First-principles data

Sr<sub>2</sub>H<sub>2</sub>ICl [P4mm] by r²SCAN => mass density 4.03 g/cm³, energy relative to competing phases 17 meV/atom, cohesive energy of the solid 3.38 eV atom⁻¹
Co2FeAl [Fm-3m] by r²SCAN => bulk modulus B 205 GPa
La2ZnNiO6 [R-3] by r²SCAN+U => mass density 7.19 g/cm³, energy relative to competing phases 2 meV/atom
Ti2ZnGa3 [Cmmm], (131) surface by r²SCAN => work function φ 4.41 eV